DFT results

Crystal & Case & Functional & Remark & Result \\
\hline
bismuth cluster (n = 4) on a bare InP(110) substrate & lowest-energy isomer identified, without surface reaction & HSE06+D3(BJ)//r2SCAN+rVV10 & the same calculation in r2SCAN+rVV10 missed its lab check & per-atom dissociation energy of the supported cluster into isolated adatoms 0.80 eV; energy released per atom on forming the adsorbed cluster from free gas-phase atoms (positive if exothermic) 2.87 eV; ΔE of fission into supported clusters of size 2 and 2 1.97 eV \\
a 4-atom Al cluster on monolayer MoSe2 & lowest form found, unreacted with the surface & GGA-PBEsol & the same calculation in r2SCAN+rVV10 missed its lab check & per-atom dissociation energy of the supported cluster into isolated adatoms 0.71 eV; formation energy per atom with respect to bulk metal 1.55 eV; energy released per atom on forming the adsorbed cluster from free gas-phase atoms (positive if exothermic) 2.26 eV; ΔE of fission into supported clusters of size 2 and 2 1.84 eV \\
cluster of 6 manganese atoms on a bare (10-10)-oriented wurtzite ZnO substrate & lowest-energy isomer identified, without surface reaction & rev-vdW-DF2 & the same calculation in r2SCAN+rVV10 missed its lab check; the intact adatom is only metastable; a larger cell may hold a lower, longer shape & per-atom dissociation energy of the supported cluster into isolated adatoms 0.13 eV; dissociation energy for loss of one atom as an isolated adatom 0.14 eV \\
adsorbed Mg cluster of size n = 6 on Rh(111) & lowest-energy isomer identified, without surface reaction & r2SCAN+rVV10 & this method missed its lab check; a larger cell may hold a lower, longer shape; the program warned about an electronic state; the slab's magnetism may be an artefact & per-atom dissociation energy of the supported cluster into isolated adatoms -0.05 eV; dissociation energy for loss of one atom as an isolated adatom -0.07 eV; formation energy per atom with respect to bulk metal -0.96 eV; energy released per atom on forming the adsorbed cluster from free gas-phase atoms (positive if exothermic) 2.78 eV; ΔE of fission into supported clusters of size 4 and 2 -0.07 eV; ΔE of fission into supported clusters of size 3 and 3 -0.21 eV \\